{"formula": "triclinic Si2GeN4", "sg": "P1, triclinic", "case": "-0.5% uniaxial deformation along [010]", "xc": "DFT (r2SCAN)", "lowest ω_opt(Γ) (< 0 if imaginary) [1/cm]": 152.4, "⟨ε_∞⟩": 4.256, "long-wavelength refractive index n_∞ averaged over polarisation directions": 2.063}
{"formula": "tetragonal Ta2W2Mo", "sg": "I4mm, tetragonal", "xc": "LAK", "N(E) within ~0.2 eV of E_F [states/eV per atom]": 0.500}
{"formula": "tetragonal AgIn2Sn2", "sg": "I4/mmm, tetragonal", "case": "+1% uniaxial deformation along [110]", "xc": "DFT (PBEsol)", "avg. transverse strain ε_T [%]": -0.375}
{"formula": "GdZnTl", "sg": "P63/mmc", "xc": "MACE-MPA-0 (machine-learned potential)", "C44 [GPa]": 41.12, "Poisson's ratio ν_H in the Hill approximation": 0.220, "longitudinal acoustic velocity (polycrystalline average) [km s⁻¹]": 3.273, "transverse wave speed c_T in a polycrystalline solid [km s⁻¹]": 1.961, "Debye temperature derived from elastic moduli [K]": 225.6}
{"formula": "RuCoNi2Si8", "sg": "P4mm", "case": "+0.5% biaxial strain in the (001) plane", "xc": "PET-OMat-S (machine-learned potential)", "E_strained − E_unstrained [meV/atom]": 0.237, "average in-plane normal stress (+ tensile, − compressive) [GPa]": 0.555}
{"formula": "tetragonal SiO2", "sg": "I4_1/amd, tetragonal", "xc": "DFT (PBEsol)", "remark": "doubtful", "E − E(I4/mmm) [meV/atom]": 95.57}
{"formula": "TiMo3Co8", "sg": "P-4m2", "xc": "DFT (r2SCAN)", "remark": "doubtful", "mean atomic volume [Å³ per atom]": 12}
{"formula": "tetragonal RuNiGe2", "sg": "P4/mmm, tetragonal", "case": "+1.5% (001) biaxial strain", "xc": "DFT (PBEsol)", "N(E) within ~0.2 eV of E_F [states/eV per atom]": 0.606}
{"formula": "In2Ga3AlP6", "sg": "Cm", "case": "-3% uniaxial strain along [010]", "xc": "PBE0@PBE", "computed E_g (direct) [eV]": 2.671}
{"formula": "rhombohedral CoCu", "sg": "R-3m, rhombohedral", "xc": "EAM (force field)", "bulk modulus K [GPa]": 140}
{"formula": "HgZn3S4", "sg": "Cm", "xc": "DFT (PBE)", "formation enthalpy [eV per atom]": -0.6}
{"formula": "monoclinic In3Se2S", "sg": "Cm, monoclinic", "case": "-1% (100) biaxial strain", "xc": "DFT (LDA)", "mean atomic volume [Å³ per atom]": 27}
{"formula": "hexagonal ZrCrN2", "sg": "P-6m2, hexagonal", "xc": "SCAN", "mean magnitude of the group velocity on the Fermi surface [10⁵ m/s]": 1.742}
{"formula": "tetragonal GeSb2Te4", "sg": "I-4m2, tetragonal", "xc": "DFT (PBE)", "mean atomic volume [Å³ per atom]": 32}
{"formula": "InScO3", "sg": "R3c", "xc": "hybrid DFT (HSE06)", "computed E_g (direct) [eV]": 4.426}
{"formula": "orthorhombic Zn3Ga", "sg": "Immm, orthorhombic", "case": "+2% (001) biaxial strain, out-of-plane dimension fixed", "xc": "DFT (LDA)", "N(E) within ~0.2 eV of E_F [states/eV per atom]": 0.293, "mean magnitude of the group velocity on the Fermi surface [10⁵ m/s]": 13.04}